polar orthorhombic (Pca21) ZrO2 with Ti on 18.8% of the cation sites, stress-free, one quasi-random Zr26Ti6O64 cell, uniform polarization reversal with oxygen crossing the cation planes, through Pbcm; r2SCAN+rVV10; anion switching displacement relative to the cations (mean): 0.746 Å; effective charge per anion over the polarization reversal path: -2.02 e
polar orthorhombic (Pca21) HfO2 with uncompensated vacancies on 1.56% of the O sites, (111) film at 0% biaxial strain, Hf32O63 cell, uniform polarization reversal through the tetragonal structure; r2SCAN+rVV10; anion switching displacement relative to the cations (mean): 0.588 Å; effective charge per anion over the polarization reversal path: -1.95 e
polar Pca2₁ phase of Hf0.5Zr0.5O2 with 12.5 cat.% La and F on 6.25% of anion sites, 0 GPa, one Hf14Zr14La4O60F4 quasirandom supercell, spatially uniform +P to −P switching, cross-plane oxygen motion through Pbcm; r2SCAN+rVV10; anion switching displacement relative to the cations (mean): 0.778 Å; effective charge per anion over the polarization reversal path: -1.90 e
polar orthorhombic (Pca21) HfO2 with Pb on 3.12% of the cation sites and compensating vacancies on 1.56% of the O sites, fully relaxed, one Hf31PbO63 SQS, uniform switching through the tetragonal P4_2/nmc structure; r2SCAN+rVV10 (remark: the tetragonal structure is no minimum here, so the path may pass by others); anion switching displacement relative to the cations (mean): 0.528 Å; effective charge per anion over the polarization reversal path: -1.97 e
polar orthorhombic (Pca21) Hf0.5Zr0.5O2 with Y on 12.5% of the cation sites, Ti on 6.25% of the cation sites and compensating vacancies on 3.12% of the O sites, stress-free, one quasi-random Hf13Zr13Y4Ti2O62 cell, uniform polarization reversal with oxygen crossing the cation planes, through Pbcm; r2SCAN+rVV10; anion switching displacement relative to the cations (mean): 0.765 Å; effective charge per anion over the polarization reversal path: -2.00 e
Pca2₁ ZrO2 with 6.25% Ce on the cation sites, ε = +3% (biaxial), (111) film, Zr30Ce2O64 SQS supercell, uniform P reversal, oxygen moving across the cation planes via a Pbcm structure; r2SCAN+rVV10; anion switching displacement relative to the cations (mean): 0.844 Å; effective charge per anion over the polarization reversal path: -2.03 e
polar orthorhombic (Pca21) ZrO2 with Y on 6.25% of the cation sites and Ta on 6.25% of the cation sites, ε = 0% (biaxial), (001) film, Zr28Y2Ta2O64 SQS supercell, uniform P reversal, oxygen moving across the cation planes via a Pbcm structure; r2SCAN+rVV10; anion switching displacement relative to the cations (mean): 0.703 Å; effective charge per anion over the polarization reversal path: -2.02 e
polar orthorhombic Hf0.5Zr0.5O2 (space group Pca2₁), ε = +1% (biaxial), (001) film, Hf16Zr16O64 SQS supercell, uniform P reversal, oxygen moving across the cation planes via a Pbcm structure; r2SCAN+rVV10; anion switching displacement relative to the cations (mean): 0.703 Å; effective charge per anion over the polarization reversal path: -2.06 e